Compound	Symmetry	Functional	Result
Mg$_2$InAlF$_8$	C2/m	r2SCAN	calculated bandgap energy 3.95 eV
Hf$_2$TiAuN	P4/mmm	r2SCAN	average Bader volume of Hf 13.9 Å^3; average Bader volume of Ti 11.2 Å^3; average Bader volume of Au 29.2 Å^3; average Bader volume of N 11.5 Å^3
CaYCo4	F-43m	r2SCAN	mean Bader effective charge Q$_B$ of Ca 1.21 e; mean Bader effective charge Q$_B$ of Y 1.48 e; mean Bader effective charge Q$_B$ of Co -0.67 e
MnNiAs	P$\bar{6}$2m	r2SCAN	average Bader volume of Mn 11.2 Å^3; average Bader volume of Ni 11.9 Å^3; average Bader volume of As 17.9 Å^3
Sb$_4$O$_2$S$_3$	P$\bar{1}$	r²SCAN+rVV10	E$_f$ -0.62 eV per atom
K$_2$NiPd$_3$F$_{12}$	P1	r²SCAN+U	μ_Ni 1.72 μB
KSbPo$_2$	C2/c	r²SCAN+rVV10	principal component of the electric field gradient at the potassium site 1.70 ×10²¹ V/m²; EFG asymmetry parameter η at the K site 0.41; abs(C$_Q$) for K 2.47 MHz; position of the highest-frequency peak in the potassium NQR spectrum 1.27 MHz; principal component of the electric field gradient at the antimony site -12.4 ×10²¹ V/m²; EFG asymmetry parameter η at the Sb site 0.93
Ca$_2$In$_9$Ga	P4/mmm	r2SCAN	principal component of the electric field gradient at the gallium site 0.81 ×10²¹ V/m²; EFG asymmetry parameter η at the Ga site 0.00; abs(C$_Q$) for Ga 3.36 MHz; position of the highest-frequency peak in the gallium NQR spectrum 1.68 MHz
Cs2CeSe2Cl2	I4/mmm	r2SCAN	r2SCAN band gap before spin-orbit correction 0.38 eV
NaAg3Cl6	Cmmm	r²SCAN+rVV10	per-atom electron population of the occupied Ag(4d) states 9.6; occupied Ag 4d band center relative to the Fermi level -3.23 eV; per-atom electron population of the occupied Cl(3p) states 5.5; occupied Cl 3p band center relative to the Fermi level -2.91 eV
K$_3$Na$_3$ZnF$_8$	R$\bar{3}$m	r2SCAN	E$_f$ -2.87 eV per atom
Y$_4$AgAl$_3$	P4/mmm	r2SCAN	principal component of the electric field gradient at the silver site -1.58 ×10²¹ V/m²; EFG asymmetry parameter η at the Ag site 0.00